DFT results

With ωB97M-V//ωB97X-D3(BJ), we obtain for the gas-phase addition reaction of MoO₂Br₂ with SiH₄ giving Mo(SiH₃O)(OH)Br₂ an Eckart κ(T) at T = 100 °C for the highest TS of the reaction on the singlet surface of 5.5, an Eckart κ(T) at T = 200 °C for the highest TS of the reaction on the singlet surface of 2.5, an Eckart κ(T) at T = 300 °C for the highest TS of the reaction on the singlet surface of 1.8 and an Eckart κ(T) at T = 400 °C for the highest TS of the reaction on the singlet surface of 1.5.

With ωB97M-V//ωB97X-D3(BJ), we obtain for dissociative electron ionisation of an isolated CrO₃ molecule into CrO₂⁺, atomic oxygen and 2 outgoing electrons (remark: not checked against measurements; unsure, as CCSD(T) disagrees) a thermochemical threshold Eth(0 K) of 13.77 eV.